Computed values

Cl2 adsorbed on Ru(0001), with a quarter layer of O in hcp hollows (2×2), coverage 0.99 per nm², intact by r²SCAN+rVV10 (remark: a lower site may have been missed; at best metastable, as a reacted form is lower in r2SCAN+rVV10) → Bader charge on the adsorbate (net, positive for electron loss) -0.04 e, ΔΦ 0.28 eV